According to r2SCAN+rVV10 with HSE06 band edges, the In₄Sn₃O₁₂ (001) [P1̄]/MoTe₂ (0001) [P6₃/mmc] interface, coincidence cell 2 has a VBO (In₄Sn₃O₁₂ − MoTe₂) of -2.08 eV and a CBO (In₄Sn₃O₁₂ − MoTe₂) of -0.509 eV.
At the r2SCAN+rVV10 with HSE06 band edges level, Pbam Ca2SnO4(101) on Fm-3m CdO(100) shows a VBO (Ca₂SnO₄ − CdO) of -0.807 eV and a CBO (Ca₂SnO₄ − CdO) of 2.79 eV.
According to DFT-r2SCAN, the amorphous HfO₂/Co₃Cu interface (remark: a learned potential made the glass) has a separated-electrode WF of 4.27 eV and an unrelaxed work of separation of 1.71 J/m².
At the HSE06 with r2SCAN's spin-orbit shift level, 1L-SnS/1L-WTeSe shows a calculated band gap Eg of WTeSe of 1.49 eV and a calculated band gap Eg of SnS of 2.13 eV.
At the r2SCAN+rVV10 level, NbSe₂ (0001) [P6₃/mmc] deposited on DyNiSb (110) [F4̄3m] shows a d_min (film–substrate) of 2.39 angstrom and an interface dipole barrier of 2.12 eV.
At the r2SCAN+rVV10 level, Mg (101̄0) [P6₃/mmc] deposited on GeAsSe (001) [Pnna] shows a d_min (film–substrate) of 2.51 angstrom and an interface dipole barrier of -1.02 eV.
At the r2SCAN+rVV10 level, Fm-3m Pt(100) on C2/c Y2GeO5(20-1) (remark: this method failed a lab check: work of separation) shows an interfacial work of separation of 1.40 J/m².
At the r2SCAN+rVV10 level, CoAl (110) on top of N-terminated ε-Fe2N-type Ta₂N (0001) shows an interfacial work of separation of 2.39 J/m², a work of adhesion (limited to the metal's work of cohesion) of 2.39 J/m², a contact angle (CA) of 96.1 degrees and an interface spacing of 1.45 angstrom.